Simulation summary

With HSE06+D3(BJ), we obtain for Sb2Ga2Se3Te3 [P2/m] (+3.6% shear strain between [010] and [100]) a density of states within about 0.2 eV of the Fermi level of 0.283 states/eV per atom.
Calculations on Pt3Ni [P4/mmm] (uniaxial strain ∥ [001]: +0.8%) with AM05 yield a density of states within about 0.2 eV of the Fermi level of 1.571 states/eV per atom, a mean Fermi velocity of 3.174 10⁵ m/s, a spin polarisation near the Fermi level of -23.66 % and a largest spin moment on one atom of 0.742 μB.
With DFT-LDA, we obtain for 2H-niobium disulfide (+1.5% (0001) biaxial strain) a density of states within about 0.2 eV of the Fermi level of 0.967 states/eV per atom.
Calculations on Ti2CoPt2CuAl2 [P-4m2] with r²SCAN (remark: not the ground state) yield a density of states within about 0.2 eV of the Fermi level of 0.281 states/eV per atom, a spin polarisation near the Fermi level of 10.62 % and a largest spin moment on one atom of 1.727 μB.
With r2SCAN-L, we obtain for Ti4MoSi3 [Cmmm] (external pressure of 2 GPa) a density of states within about 0.2 eV of the Fermi level of 0.864 states/eV per atom.
With WC, we obtain for SrCu [P63/mmc] a density of states within about 0.2 eV of the Fermi level of 0.522 states/eV per atom.
Calculations on 6R-tantalum diselenide (external pressure of 3 GPa) with rVV10 yield a density of states within about 0.2 eV of the Fermi level of 0.627 states/eV per atom.
Calculations on Ag5Al4 [Immm] (-1.2% biaxial strain in the (010) plane) with rMS-RPBEl yield a density of states within about 0.2 eV of the Fermi level of 0.331 states/eV per atom.
Calculations on VSnS2Se2 [Pm] with r2SCAN+rVV10 yield a density of states within about 0.2 eV of the Fermi level of 0.437 states/eV per atom, a spin polarisation near the Fermi level of 66.10 % and a largest spin moment on one atom of 1.211 μB.
Calculations on NbRu8 [I4/mmm] with mBEEF yield a density of states within about 0.2 eV of the Fermi level of 1.097 states/eV per atom.
Calculations on TiAlCo2 [P4/mmm] with r²SCAN yield a density of states within about 0.2 eV of the Fermi level of 0.308 states/eV per atom, a mean Fermi velocity of 4.300 10⁵ m/s, a spin polarisation near the Fermi level of 94.74 %, a shear modulus (Hill average) of 109.8 GPa, a Young's modulus (Hill average) of 273.3 GPa and an elastic constant C11 of 335.8 GPa.
With r²SCAN, we obtain for CaCo5 [P6/mmm] a density of states within about 0.2 eV of the Fermi level of 0.979 states/eV per atom, a spin polarisation near the Fermi level of -77.89 % and a largest spin moment on one atom of 1.895 μB.